DFT results

Calculations on trigonal LiYCdBr<sub>6</sub> (P-31c) with r2SCAN yield a r2SCAN gap without the coupling of 3.88 eV. With r2SCAN, we obtain for cubic Pb<sub>2</sub>Y<sub>2</sub>O<sub>7</sub> (Fd-3m) a r2SCAN gap without the coupling of 1.52 eV. With r2SCAN, we obtain for ThRb2Br2Cl4 (I4/mmm) a r2SCAN gap without the coupling of 4.85 eV. Calculations on SrMg3Br8 (R-3m) with r2SCAN yield a r2SCAN gap without the coupling of 4.71 eV. With r2SCAN, we obtain for trigonal CsNaHfBr<sub>6</sub> (P-31c) a r2SCAN gap without the coupling of 3.93 eV. Calculations on C11H21N3 (Cc) with r2SCAN yield a r2SCAN gap without the coupling of 3.72 eV. With r2SCAN, we obtain for triclinic C<sub>16</sub>H<sub>18</sub>ClNO (P-1) a r2SCAN gap without the coupling of 2.97 eV. With r2SCAN, we obtain for CaYbI4 (C2/m) a r2SCAN gap without the coupling of 0.93 eV. Calculations on orthorhombic Rb<sub>3</sub>VTe<sub>2</sub>S<sub>2</sub> (Fmm2) with r2SCAN yield a r2SCAN gap without the coupling of 1.17 eV. With r2SCAN, we obtain for triclinic C<sub>16</sub>H<sub>9</sub>ClO<sub>4</sub> (P-1) a r2SCAN gap without the coupling of 2.98 eV. Calculations on triclinic K<sub>2</sub>Bi<sub>2</sub>O<sub>5</sub> (P1) with r2SCAN yield a r2SCAN gap without the coupling of 2.35 eV. Calculations on Na4In3GaS8 (R-3m) with r2SCAN yield a r2SCAN gap without the coupling of 1.85 eV.